DFT results

compound, system, method, "distance from the Br atom to its nearest neighbour, O (charge +7) [Å]", displacement of the Br atom from the lattice site (charge +7) [Å], "distance from the Br atom to its nearest neighbour, O (charge +5) [Å]", displacement of the Br atom from the lattice site (charge +5) [Å], "distance from the Br atom to its nearest neighbour, O (charge +3) [Å]", displacement of the Br atom from the lattice site (charge +3) [Å]
anatase (TiO2), Br_O center, r2SCAN, 1.74, 2.29, 1.77, 1.82, 2.01, 1.56